Simulation summary

wurtzite GaN with Lu on 33.3% of the cation sites, (0001) film at +2% biaxial strain, one quasi-random Ga32Lu16N48 cell, single domain
functional: LDA
remark: the same calculation in r2SCAN+rVV10 missed its lab check
effective thin-film piezoelectric coefficient d$_{33}$,f (substrate-clamped, along the surface normal): 12.29 pm/V

wurtzite ZnO with Cd on 8.33% of the cation sites, (0001) film at +2% biaxial strain, one quasi-random Zn44Cd4O48 cell, single domain
functional: PBEsol
remark: the same calculation in r2SCAN+rVV10 missed its lab check; the gap is narrow, which makes responses unsure
effective thin-film piezoelectric coefficient d$_{33}$,f (substrate-clamped, along the surface normal): 9.42 pm/V